First-principles data

At the r²SCAN level, the H interstitial near the interface between HfO2/SiO2 and Si0.75Ge0.25(001) strained to Si (1.4 Å into the amorphous SiO2 from interface 4, the lower (001) face of Si0.75Ge0.25 against SiO2, bonded to 1 Si at charge +1, bonded to 1 Si at charge -1) (remark: one site in one model; shallow levels aren't counted; its rebonding leaves an atom further out short of a bond) shows a preferred charge state in the p-type limit (Fermi level at the Si0.75Ge0.25 VBM) of 1 e and a q (EF at Si0.75Ge0.25 CBM) of -1 e.